Calculated properties

[r2SCAN ΔSCF on r2SCAN+rVV10 geometries] α-quartz SiO2(0001) with 9.7 geminal silanols per nm², Si atom (bonded to 2 Cl, and to O of the surface) of intact adsorbed SiCl2, coverage 0.70 per nm² (remark: not checked against measurements): Si 2p3/2 XPS peak shift in binding energy, referenced to Si with 2 bonded Cl neighbours in SiCl₂ vapour = -1.58 eV, initial-state contribution to the Si 2p3/2 core-level shift relative to Si bonded to 2 Cl in gas-phase SiCl₂ = -0.65 eV, screening contribution to the Si 2p3/2 binding energy shift with respect to Si bound to 2 Cl atoms in gaseous SiCl₂ = -0.93 eV
[PBEsol ΔSCF on r2SCAN+rVV10 geometries] bare monoclinic ZrO2(-111), surface O atom (bonded to H and 2 Zr; 0.1 Å above the adsorbate-free surface's top heavy atom) beside reacted SiMe3(OH) (split into C3H9OSi (on Zr) and H (on O)), coverage 0.75 per nm² (remark: its lab check passed, but had no case like this; other products may be lower): O 1s binding energy (referenced to the vacuum level of the adsorbate-free surface, calibrated to one measured line) = 536.56 eV, O 1s core-level shift with respect to the substrate line = 1.22 eV
[LC-ωPBE-D3(BJ)/SMD//B3LYP-D4] cleavage of the Si–O bond in the Hf silicate model cluster Si(OH)₃-OHf(OH)₃ by aqueous H₃PO₄, associative attack at 1 molar etchant, with 3 more water molecules included explicitly (remark: this method missed its lab check; includes the metal's uptake of water; the metal may hold too few waters; forms with a further bridge, which can be much lower, were left out): ΔG of the reactant complex vs. separated reactants (25 °C) = -72.9 kJ mol⁻¹, G(TS1) − G(separated reactants) for Si–O bond formation with H transfer at 25 °C = -17.3 kJ mol⁻¹, Gibbs free energy of the first intermediate (adduct) relative to the separated reactants at 25 °C = -20.1 kJ mol⁻¹, G(TS2) − G(separated reactants) for H transfer at 25 °C = -5.4 kJ mol⁻¹, Gibbs energy ΔG of the 2nd intermediate (addition complex) relative to the infinitely separated reactants at 25 °C = -6.8 kJ mol⁻¹, G(INT3, adduct) − G(separated reactants) at 25 °C = -15.0 kJ mol⁻¹
[DFT (PBEsol)] W (space group Im-3m), Os on W's site at the ⟨100⟩ edge dislocation, Burgers vector ⟨100⟩, line along ⟨011⟩, glide plane (011), one defect per 8.9 Å of line: distance between Os and its closest neighboring atom at the core = 2.54 Å, Löwdin Q(Os), core site = 0.22 e, distance of the lowest-energy site from the dislocation core centre = 1.7 Å, excess Voronoi volume of its most stable site in the clean dislocation core = -5.7 %
[DD-r2SCAN] cubic Y₂O₃ (space group Ia-3), Cl replacing O (Cl_O), total spin moment of 0 μB in the +1 charge state and 1 μB in the 0 charge state (remark: the host also self-traps holes; such values missed their lab check): vertical emission energy for radiative capture of a hole by the defect in charge state 0 = 4.24 eV
[DFT (PBEsol)] wurtzite AlN with Sr on 12.5% of the cation sites and Si on 12.5% of the cation sites, stress-free, one quasi-random Al36Sr6Si6N48 cell, uniform polarization reversal through the layered hexagonal structure (remark: the same calculation in r2SCAN+rVV10 missed its lab check; real films switch at far lower fields): intrinsic Ec from the steepest slope of the path (forward) = 36.0 MV/cm, intrinsic coercive field from the maximum slope of the switching path, backward = 34.7 MV/cm
[rev-vdW-DF2] hydroxylated m-HfO₂(-111) (2.3 terminal OH and 2.3 μ-OH per nm²), band of the symmetric C-H stretch of CH3 bonded to C (one mode per cell) at the reacting site after the step O-H* + AlEt3 → O-AlEt2* + C2H6, 1.3 nm² surface cell (remark: not checked against measurements; the product may have lower forms): infrared intensity I⊥ (per cell, field perpendicular to the surface plane) = 2.0 km/mol
[r2SCAN meta-GGA] HfZrO4 (space group Pc), C on O's site next to Y on Hf's site, polar orthorhombic phase, Hf and Zr in alternate (001) planes, charge -1, at a 4-fold site of O, C1 symmetry: carbon–oxygen bond distance in the defect center = 1.576 Å, total spin moment m_spin = 0 Bohr magnetons
[ωB97X-D3(BJ)] an intermediate of the gas-phase ligand exchange ZrF4 + SiH2Cl2 → ZrHF3 + SiHCl2F, singlet, with both the old and the new bonds: silicon–fluorine distance for the bond that the reaction forms = 1.68 Å, Mayer bond index of the Si-F bond that the reaction creates = 0.88
[PBEsol on r2SCAN geometries] iridium silicide IrSi (space group Pnma), Cu replacing Si (Cu_Si), chemical-potential range limited by precipitation of the pure elements or by vacancies forming spontaneously, without other compounds as competing phases (remark: not checked against measurements): Cu impurity formation energy in the Ir-rich limit, referenced to bulk Cu = 1.18 eV, Cu impurity formation energy in the Si-rich limit, referenced to bulk Cu = 2.63 eV
[PBEsol on r2SCAN geometries] amorphous Al₂O₃ layer between (001)-oriented TaN electrodes, model's 3 Ta atoms bonded to six N and two Ta in the electrode in a stack (remark: atoms' shifts narrowly missed their lab check; one small model of the interface; the stack has a lower, rebuilt form): mean ΔEB(Ta 4f) (initial state, relative to the electrode-interior mean) = -0.39 eV, min. initial-state Ta 4f BE shift vs. the mean BE inside the electrode = -0.53 eV, upper end of the range of initial-state Ta 4f XPS shifts relative to the mean line within the electrode = -0.30 eV
[r2SCAN+rVV10] initially bare Ag(100), after adsorbing 12.0 F per nm², 1.33 nm² cell (remark: a rebuilt layer, which a real surface needn't reach; from a provisional projection): bond-averaged F–Ag ICOHP for added F with 4-fold Ag coordination and at least one bonded Ag more than 0.6 Å above it = -0.75 eV, average ICOBI(F–Ag) (added F bound to 4 Ag, one or more of which sit over 0.6 Å above it) = 0.10
[rev-vdW-DF2] Zr(CH3CH(CH2)CH3)CpCl2 adsorbed on Al-terminated D023-ZrAl3(110): q_Bader(ads) = -1.25 e, adsorbate-induced work function change, one adsorbate per 2.45 nm² = -0.33 eV, highest unscaled harmonic adsorbate frequency ω_max = 3173 cm-1
[HSE06 + one-dimensional multiphonon theory] beta-Si₃N₄, defect pair of Al replacing Si and a Si antisite on the N site (Al_Si–Si_N), N site with 3 Si ligands, mean bond length 1.74 Å, net spin moment 1 μB when the charge is -1 and 0 μB when it is -2 (remark: one charge is never the lowest (negative U); the pair isn't bound at some charges; depends on where the coupling is taken; such values missed their lab check badly, and real capture can be far faster): direct nonradiative multiphonon electron capture cross section at T = 300 K, initial charge state -1 = 2.2e-20 cm², direct nonradiative multiphonon electron capture cross section at T = 150 K, initial charge state -1 = 1.3e-21 cm², direct nonradiative multiphonon electron capture cross section at T = 450 K, initial charge state -1 = 1.4e-19 cm², nonradiative electron capture coefficient at 300 K, direct multiphonon emission, for a center initially in charge state -1 = 3e-13 cm³/s, activation energy of the electron capture cross-section near 300 K, charge state -1 = 0.11 eV
[HSE06 hybrid DFT] rutile SnO₂ (space group P4₂/mnm), defect pair of N replacing O and Sb replacing Sn (N_O–Sb_Sn), global-minimum configuration found for each charge state (remark: the supercell may bias an open shell's anisotropy; not checked against measurements): E_f(strained) − E_f(unstrained) for q = +1 at EF = E_VBM, hydrostatic ΔV/V0 = -1.5% = -2 meV, E_f(strained) − E_f(unstrained) for q = +1 at EF = E_VBM, hydrostatic ΔV/V0 = +1.5% = 0 meV, formation enthalpy change of the defect in charge state +1 with -2% equibiaxial strain in the (001) plane, Fermi energy at the valence-band edge = -11 meV, formation enthalpy change of the defect in charge state +1 with +2% equibiaxial strain in the (001) plane, Fermi energy at the valence-band edge = -2 meV, ΔE^f (q = +1, EF = Ev, σ ∥ [100], ε = -1%) = -3 meV, ΔE^f (q = +1, EF = Ev, σ ∥ [100], ε = +1%) = -2 meV
[optB88-vdW on rev-vdW-DF2 geometries] bare Ir(111), ordered monolayer of the alcohol C10H5F17O (R-OH → RO* + ½ H2, R = 1H,1H,2H,2H-perfluorodecyl), 2.62 molecules per nm², 1 per cell (remark: not checked against measurements; a thicker slab probably binds a little more strongly): per-molecule reaction energy ΔEr (from the uncoated surface and gaseous reactant, ΔEr < 0 favorable) = -1.02 eV
[DD-PBE0 on HSE06 geometries] 4H-SiC, defect pair of F replacing C and vanadium replacing Si, 4H polytype, charge +3, spin 1/2, on the quasi-cubic site of C and the quasi-cubic site of Si, about C1 symmetry, nucleus: F with 1 Si at 1.82 Å, part of the defect, 2.82 Å from the atom with the most spin: net spin within the atom's Voronoi cell = 0.003 electrons
[r2SCAN on HSE06 geometries] alpha-quartz GeO₂, defect pair of F replacing O and Si replacing Ge (F_O–Si_Ge), charge 0, spin 1/2, about C1 symmetry, nucleus: O with 2 Ge at 1.74 to 1.78 Å, 1.78 Å from the atom with the most spin (remark: this charge is never the stable one): ¹⁷O quadrupolar coupling constant CQ = -6.57 MHz, net spin within the atom's Voronoi cell = 0.125 electrons
[transition-state theory on r2SCAN+rVV10] a single Mn adatom on bare ZrN(100) (remark: this method missed its lab check on barriers; the program warned about an electronic state): single-path hopping rate in the most favourable direction at 25 °C = 150 s⁻¹, single-path hopping rate in the most favourable direction at 100 °C = 19000 s⁻¹, single-path hopping rate in the most favourable direction at 250 °C = 4.8e+06 s⁻¹, single-path hopping rate in the most favourable direction at 400 °C = 1e+08 s⁻¹
[RPBE ΔSCF on r2SCAN+rVV10 geometries] Ru(0001)-p(2×2)-O (θ = 1/4, hcp sites), C atom (bonded to H, 2 C and Zr; one of 5 alike) of intact adsorbed ZrCp(NMe2)3, adsorption density 0.99 nm⁻² (remark: not checked against measurements): core-level C 1s binding-energy shift (relative to C bonded to H, 2 C and Zr in gaseous ZrCp(NMe2)3, after adding the adsorbate-free surface's work function) = -0.13 eV
[HSE06 hybrid DFT] wurtzite GaN (space group P63mc), B on Ga's site next to Fe on Ga's site, net spin 4 μB at charge +1 and 5 μB at charge 0 (remark: may be a broken-symmetry spin state; from an extrapolated curve; such values missed their lab check): Franck–Condon relaxation energy in charge state +1 after a vertical transition from charge state 0 = 0.83 eV, Huang–Rhys factor in charge state +1, starting from the geometry of charge state 0 = 22
[LAK on r2SCAN geometries] non-crystalline In–Ga–Zn oxide with [In]:[Ga]:[Zn] = 2:1:1, O atom (bonded to 2 In, 1 Ga and 1 Zn; 3.33 Å from the defect) at an O vacancy with one H 2.2 Å away (charge -1; as H on metal; the missing O was bonded to 1 In and 2 Ga; the metals nearest to the vacant site are Ga at 1.0 Å, Ga at 1.8 Å, In at 2.7 Å, In at 3.0 Å and Zn at 3.4 Å) (remark: such values missed their lab check; a learned potential made the glass; metals trap two of the electrons, and in HSE06 such forms are almost never as stable as charge +1): ¹⁷O quadrupole coupling constant (C_Q) = -1.85 MHz
[r2SCAN meta-GGA] amorphous Ga-Zn oxide (Ga:Zn = 2:1), Zn atom (bonded to 4 O; 3.27 Å from the defect) at an O vacancy (charge 0; the missing O was bonded to 2 Ga and 1 Zn; nearest metals Ga at 1.5 Å, Ga at 1.6 Å, Zn at 3.3 Å, Ga at 3.3 Å and Ga at 3.5 Å) (remark: not checked against measurements; a learned potential made the glass; with the core hole its sign may differ): initial-state Zn 1s binding energy relative to the average for zinc in the defect-free film = -0.46 eV, initial-state contribution to the Zn 1s binding energy shift, referenced to the same atom with no defect present = 0.41 eV
[r2SCAN+rVV10] Si dangling bond back-bonded to three Si atoms near the HfO₂/Si(001) interface, 0.7 Å into the Si from interface 2, the lower (001) face of Si against HfO2, total charge 0, reaction: Si• + H2 → Si-H + H (remark: one path at one site in one model; the same calculation in HSE06 missed its lab check): reaction energy for infinitely separated reactants and products = 1.20 eV
[rev-vdW-DF2] adsorbate-free MgO(100), ordered monolayer of the phosphonic acid C6H7O3P (R-PO(OH)2 → RPO3H* + H*, R = phenyl, H* on a surface anion), 2-molecule cell, 3.25 molecules/nm² (remark: not checked against measurements): per-molecule reaction energy ΔEr (from the uncoated surface and gaseous reactant, ΔEr < 0 favorable) = -2.50 eV, ΔE_rxn per unit area (vs uncoated surface + gas, negative if exothermic) = -8.1 eV/nm²
[HSE06 hybrid DFT] alpha-Al₂O₃ (space group R-3c), defect pair of Ca replacing Al and N replacing O (Ca_Al–N_O), charge +1, spin 1/2, about C1 symmetry, nucleus: Al with 6 O at 1.80 to 2.03 Å, 3.47 Å from the atom with the most spin (remark: this charge is never the stable one; the isotropic part lacks core polarization): aluminum-27 A-tensor principal value closest to zero = -2.66 MHz, intermediate-magnitude principal value of the ²⁷Al hyperfine tensor = -6.00 MHz, principal ²⁷Al hyperfine coupling of largest magnitude = -6.54 MHz
[optB88-vdW//rev-vdW-DF2] reaction Rh(EtCp)(CO)2(g) + 0.1786 CH3CH2OH(g) → Rh(s) + 5/7 cyclo[C(CHCH3)CHCHCHCH](g) + 2.179 CH2CO(g) (remark: this method missed its lab check, putting depositions too far uphill): electronic energy of reaction = 2.76 eV, ΔG at 200 °C with each gas at 1 bar = 1.18 eV, ΔG at 300 °C with each gas at 1 bar = 0.90 eV, ΔG at 400 °C with each gas at 1 bar = 0.62 eV
[PBEsol ΔSCF on r2SCAN+rVV10 geometries] Si(111), with one H on each top Si atom, surface Si atom (bonded to 2 Si, and to O and Cl of the adsorbate; 0.6 Å above the adsorbate-free surface's top heavy atom) beside reacted SOCl2 (split into ClOS (on Si) and Cl (on Si)), coverage 0.87 per nm² (remark: its lab check passed, but had no case like this; other products may be lower): Si 2p3/2 binding energy (referenced to the vacuum level of the adsorbate-free surface, calibrated to one measured line) = 105.85 eV, Si 2p3/2 core-level shift with respect to the substrate line = 1.72 eV
[r2SCAN ΔSCF on r2SCAN+rVV10 geometries] pristine (001) facet of C54-type TiSi₂, surface Ti atom (bonded to H and 8 Si; 0.1 Å below the adsorbate-free surface's top heavy atom) beside intact adsorbed W(NtBu)2(NMe2)2, adsorption density 0.64 nm⁻² (remark: its lab check passed, but had no case like this; the thin slab distorts; the surface is metastable, as it has a lower form; partly dissociated, with a bond stretched by over 18%; a bond of the surface opens): Ti 2p3/2 core-level shift with respect to the substrate line = 0.23 eV, initial-state component of the Ti 2p3/2 binding energy shift with respect to the substrate line = 0.51 eV, Ti 2p3/2 final-state shift vs. the substrate line = -0.28 eV
[HSE06 on r2SCAN geometries] non-crystalline In–Ga–Zn oxide with [In]:[Ga]:[Zn] = 2:3:1, Ga atom (bonded to 4 O; 3.97 Å from the defect) at interstitial H (charge -1; as H on metal; nearest metals Zn at 1.6 Å, Zn at 1.8 Å, In at 2.6 Å, Ga at 3.1 Å and Ga at 3.4 Å) (remark: such values missed their lab check; a learned potential made the glass; usually not the lowest form at this charge; includes a lasting rearrangement of the glass): ⁷¹Ga quadrupolar coupling constant C_Q = 14.1 MHz
[LC-ωPBE-D3(BJ)/SMD//B3LYP-D4] the aqueous oxidation of the Ge-Si bond of Ge(SiH3)2(OH)-SiH3 (a cluster model of SiGe) by H2O2 with HF, 3 further explicit waters, etchant at 1 mol/L, its parts already together, multistep oxidation (remark: this method missed its lab check; ωB97M-V's barriers for Ge and SiGe are far above those from measured etch rates): Gibbs free energy of activation ΔG‡ at 25 °C for the greatest climb from the reactants or any previously reached minimum = 118.1 kJ mol⁻¹, lg(k/s⁻¹) per bond from Eyring theory at 25 °C and c(preassociated etchant) = 1 mol/L = -7.9
[HSE06 on r2SCAN geometries] non-crystalline In–Ga–Zn oxide with [In]:[Ga]:[Zn] = 4:1:1, O atom (bonded to 2 In and 1 Zn at 1.94 to 2.13 Å), defect-free quenched configuration #5 (remark: such values missed their lab check; a learned potential made the glass; the sign means little, as η is near 1): ¹⁷O quadrupole coupling constant (C_Q) = 5.08 MHz